Co2Hf3Ge4 in C2/m, (010) slab, 7.9 Å thin film by DFT-r2SCAN -> magnetic moment 0.22 μB per atom
Fe2Ir3Zn in P4/mmm, (110) slab, 3.8 Å thin film by DFT-PBEsol -> magnetic moment 0.84 μB per atom
MnAu2Ag in I-4m2 by DFT-r2SCAN -> magnetic moment 1.11 μB per atom
InCrO3 in Pnma, (001) surface, 7.7 Å film by PBEsol+SOC (remark: not the ground state) -> magnetic moment 0.60 μB per atom
MnPd2O6 in P-31m, sheet, 2 layers by r²SCAN+rVV10 -> magnetic moment 0.33 μB per atom
VFe2Sn3 in Cmmm by GAM -> magnetic moment 0.93 μB per atom
NbCr in Pm-3m, (110) surface, 4.3 Å film by r²SCAN+rVV10 -> magnetic moment 1.00 μB per atom
Fe2GeO5 in Cmcm, (001) surface, 9.4 Å film by DFT-PBEsol -> magnetic moment 1.01 μB per atom
RuFeIrSi in F-43m by r²SCAN+rVV10 -> magnetic moment 1.14 μB per atom
MnRu2As in Fm-3m, (110) surface, 6.3 Å film by DFT-PBEsol -> magnetic moment 0.79 μB per atom
Yb2CoNi3Si4 in C222 by AM05 (remark: 4f moments left out) -> magnetic moment 0.02 μB per atom
VNbO4 in C2/m, (001) slab, 18.7 Å thin film by DFT-HSE06 -> magnetic moment 0.33 μB per atom
PrCd2, (10-10) surface slab, thickness ~9 Å, Pb replacing the outermost Cd atoms by DFT-r2SCAN -> magnetic moment 0.90 μB per atom
Ru2Co2NiAl5 in Amm2, (010) slab, 4.1 Å thin film by DFT-PBEsol -> magnetic moment 0.24 μB per atom
VFePtPd in I-4m2, (100) surface, 3.8 Å film by DFT-HSE06 -> magnetic moment 1.60 μB per atom
MnPdTe4, (010) surface slab, film thickness ca. 8 Å, Miller–Bravais indices {11-20} in the underlying hexagonal lattice by DFT-PBEsol -> magnetic moment 0.52 μB per atom
MoCr3Rh4 in I4/mmm, (100) surface, 7.5 Å film by DFT (LDA) (remark: not the ground state; doubtful: the run may have ended in a false, metastable or unconverged electronic or spin state) -> magnetic moment 0.33 μB per atom
FeCo3Ge in Cmcm, (001) slab, 5.9 Å thin film by DFT-HSE06 -> magnetic moment 1.71 μB per atom
LiAg3Ru2O6 in C2/m, (010) surface, 8.9 Å film by HSE12 -> magnetic moment 0.20 μB per atom
CrP4, (001) surface slab, thickness: approx. 11 Å by DFT-r2SCAN (remark: doubtful) -> magnetic moment 0.14 μB per atom
BaIrRhCu in R3m, (11-20) slab, 4.3 Å thin film by DFT-r2SCAN -> magnetic moment 0.38 μB per atom
CoPt2Ni in Pmm2 by OFR2 -> magnetic moment 0.83 μB per atom
Y3Co2Ni in P4/mmm, (110) slab, 7.0 Å thin film by HSE12s -> magnetic moment 0.39 μB per atom
Cr5Fe3 in Cmmm by DFT-r2SCAN -> magnetic moment 0.87 μB per atom
WVO4 in Pbcn by DFT-r2SCAN (remark: not the ground state) -> magnetic moment 0.50 μB per atom
FeCo3Ni2 in P3m1, (11-20) slab, 3.7 Å thin film by DFT-HSE06 -> magnetic moment 1.79 μB per atom
Cr4AlTe8 in F-43m, (001) slab, 16.6 Å thin film by HISS -> magnetic moment 0.85 μB per atom
Cu5O8 in F-43m by WC -> magnetic moment 0.35 μB per atom
MnFe2Ni in I4/mmm, (100) slab, 6.9 Å thin film by HISS -> magnetic moment 2.75 μB per atom
IrCo4 in I4/m, (100) surface, 8.4 Å film by DFT-PBEsol -> magnetic moment 1.44 μB per atom
Ba4FeCuO4F4 in Cmmm by DFT-r2SCAN -> magnetic moment 0.21 μB per atom
FeCo2Ni2 in R-3m, (10-11) slab, 4.2 Å thin film by DFT-PBEsol -> magnetic moment 1.53 μB per atom